Computed values

Mn₃Ir₃CrV (P6̄m2), -2% uniaxial strain along [11-20] by DFT-r2SCAN -> volume 12.3 Å^3/atom